{"formula": "indium zinc oxide (amorphous, 1 In per 2 Zn)", "case": "O atom (bonded to 4 Zn; 3.21 Å from the defect) at an O vacancy (charge 0; the missing O was bonded to 4 Zn; nearest metals Zn at 1.6 Å, Zn at 1.7 Å, Zn at 1.8 Å, Zn at 2.4 Å and Zn at 3.4 Å)", "xc": "HSE06 on r²SCAN geometries", "remark": "such values missed their lab check; a learned potential made the glass", "¹⁷O NMR quadrupolar coupling parameter C_Q [MHz]": 2.70}
{"formula": "amorphous In-Ga-Zn oxide (In:Ga:Zn = 3:2:1)", "case": "O atom (bonded to 1 In, 2 Ga and 1 Zn at 1.86 to 2.22 Å), defect-free, quenched sample 4", "xc": "r²SCAN with semicore states", "remark": "such values missed their lab check; a learned potential made the glass", "¹⁷O NMR quadrupolar coupling parameter C_Q [MHz]": 2.54}
{"formula": "non-crystalline In–Ga–Zn oxide with [In]:[Ga]:[Zn] = 1:1:4", "case": "O atom (bonded to 1 Ga and 3 Zn at 1.86 to 2.10 Å), defect-free, melt-quenched sample 5", "xc": "LAK on r²SCAN geometries", "remark": "such values missed their lab check; a learned potential made the glass", "¹⁷O NMR quadrupolar coupling parameter C_Q [MHz]": 4.00}
{"formula": "amorphous InGaZnO4 of low density (5.53 g/cm³)", "case": "O atom (bonded to 4 In; 3.55 Å from the defect) at interstitial H (charge +1; as a hydroxyl; nearest metals Ga at 2.3 Å, Zn at 2.3 Å, Zn at 2.7 Å, Ga at 2.8 Å and In at 3.0 Å)", "xc": "LAK on r²SCAN geometries", "remark": "such values missed their lab check; a learned potential made the glass; the sign means little, as η is near 1", "¹⁷O NMR quadrupolar coupling parameter C_Q [MHz]": 1.92}
{"formula": "amorphous In-Zn oxide (In:Zn = 2:1)", "case": "O atom (bonded to 2 In and 2 Zn; 3.50 Å from the defect) at interstitial H (charge +1; as a hydroxyl; nearest metals Zn at 2.3 Å, In at 2.6 Å, In at 2.7 Å, In at 2.7 Å and In at 2.8 Å)", "xc": "r²SCAN", "remark": "such values missed their lab check; a learned potential made the glass; the structure isn't a minimum in HSE06", "¹⁷O NMR quadrupolar coupling parameter C_Q [MHz]": -2.14, "quadrupolar asymmetry": 0.72}
{"formula": "Ga₂O₃ in the amorphous state", "case": "O atom (bonded to 3 Ga; 3.27 Å from the defect) at an O vacancy (charge +2; the missing O was bonded to 3 Ga; nearest metals Ga at 1.9 Å, Ga at 2.1 Å, Ga at 2.4 Å, Ga at 3.5 Å and Ga at 3.5 Å)", "xc": "LAK on r²SCAN geometries", "remark": "such values missed their lab check; a learned potential made the glass", "¹⁷O NMR quadrupolar coupling parameter C_Q [MHz]": 3.47}
{"formula": "non-crystalline In–Ga–Zn oxide with [In]:[Ga]:[Zn] = 2:3:1", "case": "O atom (bonded to 3 Ga; 3.64 Å from the defect) at interstitial H (charge -1; as a hydroxyl; nearest metals Zn at 2.3 Å, Zn at 2.4 Å, In at 2.6 Å, Ga at 2.6 Å and Ga at 2.7 Å)", "xc": "LAK on r²SCAN geometries", "remark": "such values missed their lab check; a learned potential made the glass; metals trap two of the electrons, and in HSE06 such forms are almost never as stable as charge +1; includes a lasting rearrangement of the glass", "¹⁷O NMR quadrupolar coupling parameter C_Q [MHz]": 4.78}
{"formula": "non-crystalline In–Ga–Zn oxide with [In]:[Ga]:[Zn] = 1:4:1", "case": "O atom (bonded to 2 Ga and 1 Zn; 3.90 Å from the defect) at an O vacancy holding one H (charge -1; as H on metal; the missing O was bonded to 1 In, 1 Ga and 1 Zn; nearest metals Ga at 1.7 Å, In at 2.0 Å, Zn at 2.2 Å, Ga at 3.2 Å and Ga at 3.7 Å)", "xc": "r²SCAN", "remark": "such values missed their lab check; a learned potential made the glass; metals trap two of the electrons, and in HSE06 such forms are almost never as stable as charge +1", "¹⁷O NMR quadrupolar coupling parameter C_Q [MHz]": 6.13, "quadrupolar asymmetry": 0.83}
{"formula": "non-crystalline In–Ga–Zn oxide with [In]:[Ga]:[Zn] = 2:1:1", "case": "O atom (bonded to 2 In, 1 Ga and 1 Zn at 1.93 to 2.44 Å), defect-free, melt-quenched sample 8", "xc": "r²SCAN with semicore states", "remark": "such values missed their lab check; a learned potential made the glass", "¹⁷O NMR quadrupolar coupling parameter C_Q [MHz]": -3.51}
{"formula": "non-crystalline In–Ga–Zn oxide with [In]:[Ga]:[Zn] = 5:1:6", "case": "O atom (bonded to 3 In; 3.16 Å from the defect) at interstitial H (charge -1; as a hydroxyl; nearest metals In at 2.6 Å, In at 2.6 Å, In at 2.6 Å, Ga at 2.7 Å and Zn at 2.9 Å)", "xc": "r²SCAN", "remark": "such values missed their lab check; a learned potential made the glass; it may ionize in a larger cell; metals trap two of the electrons, and in HSE06 such forms are almost never as stable as charge +1; includes a lasting rearrangement of the glass", "¹⁷O NMR quadrupolar coupling parameter C_Q [MHz]": 5.72, "quadrupolar asymmetry": 0.51}
{"formula": "amorphous In-Ga oxide (In:Ga = 1:5)", "case": "O atom (neighbours Ga at 1.87 Å (which has 4 O), Ga at 1.93 Å (4 O), Ga at 1.95 Å (5 O); 2.26 Å from the defect) at an O vacancy (charge 0; the missing O was bonded to 1 In and 2 Ga; nearest metals Ga at 1.6 Å, Ga at 2.1 Å, In at 2.2 Å, Ga at 3.0 Å and Ga at 3.3 Å)", "xc": "r²SCAN", "remark": "such values missed their lab check; a learned potential made the glass", "¹⁷O NMR quadrupolar coupling parameter C_Q [MHz]": 5.59, "quadrupolar asymmetry": 0.52}
{"formula": "amorphous In-Zn oxide (In:Zn = 1:3)", "case": "O atom (bonded to 1 In and 3 Zn; 3.27 Å from the defect) at interstitial H (charge -1; as a hydroxyl; nearest metals Zn at 2.4 Å, Zn at 2.7 Å, Zn at 2.7 Å, In at 2.8 Å and In at 2.9 Å)", "xc": "HSE06 on r²SCAN geometries", "remark": "such values missed their lab check; a learned potential made the glass; it may ionize in a larger cell; metals trap two of the electrons, and in HSE06 such forms are almost never as stable as charge +1; includes a lasting rearrangement of the glass", "¹⁷O NMR quadrupolar coupling parameter C_Q [MHz]": 2.31}
{"formula": "indium zinc oxide (amorphous, 1 In per 5 Zn)", "case": "O atom (bonded to 4 Zn; 3.53 Å from the defect) at interstitial H (charge +1; as a hydroxyl; nearest metals In at 2.5 Å, Zn at 2.5 Å, Zn at 2.6 Å, Zn at 2.8 Å and Zn at 2.8 Å)", "xc": "LAK on r²SCAN geometries", "remark": "such values missed their lab check; a learned potential made the glass; includes a lasting rearrangement of the glass; the sign means little, as η is near 1", "¹⁷O NMR quadrupolar coupling parameter C_Q [MHz]": 1.96}
{"formula": "indium gallium oxide (amorphous, 2 In per 1 Ga)", "case": "O atom (bonded to 2 In and 1 Ga; 3.16 Å from the defect) at interstitial H (charge +1; as a hydroxyl; nearest metals In at 2.5 Å, In at 2.6 Å, In at 2.8 Å, Ga at 2.9 Å and In at 3.0 Å)", "xc": "HSE06 on r²SCAN geometries", "remark": "such values missed their lab check; a learned potential made the glass; includes a lasting rearrangement of the glass", "¹⁷O NMR quadrupolar coupling parameter C_Q [MHz]": 3.15}
{"formula": "In₂O₃ in the amorphous state", "case": "O atom (bonded to 3 In; 2.69 Å from the defect) at interstitial H (charge -1; as a hydroxyl; nearest metals In at 2.6 Å, In at 2.7 Å, In at 2.9 Å, In at 3.2 Å and In at 3.2 Å)", "xc": "LAK on r²SCAN geometries", "remark": "such values missed their lab check; a learned potential made the glass; metals trap two of the electrons, and in HSE06 such forms are almost never as stable as charge +1; includes a lasting rearrangement of the glass", "¹⁷O NMR quadrupolar coupling parameter C_Q [MHz]": 3.55}
{"formula": "indium zinc oxide (amorphous, 1 In per 1 Zn)", "case": "O atom (bonded to 1 In and 2 Zn at 1.94 to 2.04 Å), defect-free, melt-quenched sample 7", "xc": "r²SCAN with semicore states", "remark": "such values missed their lab check; a learned potential made the glass", "¹⁷O NMR quadrupolar coupling parameter C_Q [MHz]": 4.82}